DFT results

| compound | case | method | remark | result |
|---|---|---|---|---|
| a-InGaZnO (In:Ga:Zn = 5:1:3) with one O atom replaced by F | q = +1, fluoride, d(F–Zn) = 1.99 Å, d(F–In) = 2.14 Å | r2SCAN | a learned potential made the glass | largest harmonic vibrational wavenumber with only the defect atoms free to move 403 cm^-1; Bader charge on that F atom -0.79 e |
| Cl-doped amorphous Ga-Zn-O (one Cl_O, Ga:Zn = 1:1) | charge -1, as a chloride ion, with two electrons trapped near it, with Cl bonded to Ga at 2.41 Å, Zn at 2.48 Å, Zn at 2.51 Å | r2SCAN | a learned potential made the glass | largest harmonic vibrational wavenumber with only the defect atoms free to move 253 cm^-1; Bader charge on that Cl atom -0.69 e |